Calculated properties

At the HSE06 level, Hf4LuYC3N3 in No. 10 (remark: doubtful: it includes the strain energy of another functional's geometry) shows an energy relative to the composition-weighted average of Y2Hf4C3N3 and Lu2Hf4C3N3 in their P2/m forms of 8.295 meV atom⁻¹.